Computed values

Formula  Symmetry  Case  Theory  Ionization potential [eV]
SrMn<sub>2</sub>(PO<sub>4</sub>)<sub>2</sub>  P-1  (100) surface, Sr termination above Mn, from the bulk band edges  r2SCAN+U  5.43